Computed values

When Hf_Zr at the 180° domain wall on (010) in polar orthorhombic Hf0.5Zr0.5O2 (space group Pca2_1) (with the tetragonal pattern reversed and the polar layers in register, which is locally Pbca, cations ordered in planes that alternate along c, charge 0, defect at (0.5, 0, 0.5) of the non-polar parent's cell, one defect per 53 Å² of wall) is calculated with r²SCAN on r²SCAN+rVV10 geometries (remark: not checked against measurements), the binding energy of the defect to the domain wall, positive for attraction is 0.004 eV and the magnitude of the energy change of the defect from one domain to the other is 0.000 eV.